Calculated properties

- K₃PtF₇ (space group P4/mbm, No. 127): DFT-r2SCAN distance to the next valence band 0.00 eV
- Ti₂Pd₂Pt₅ (space group C2/m, No. 12): DFT-r2SCAN formation energy -0.71 eV per atom
- C₆H₁₄N₂O₉ (space group C2/c, No. 15): r2SCAN+rVV10 mean Bader basin volume (C) 6.2 Å³, mean Bader basin volume (H) 3.2 Å³, mean Bader basin volume (O) 17.4 Å³, mean Bader basin volume (N) 12.9 Å³
- BiAuO₂ (space group C2/m, No. 12): DFT-r2SCAN theoretical least direct gap with spin-orbit coupling 1.56 eV